Calculated properties

With DFT (PBEsol), we obtain for Mn6AlGa2B6 (C2/m) a theoretical energy band gap of 0.00 eV.